DFT results

Compound  Space group  Theory  Volume [Å³/atom]
K2AuBr3Cl  No. 38  PBEsol  32.0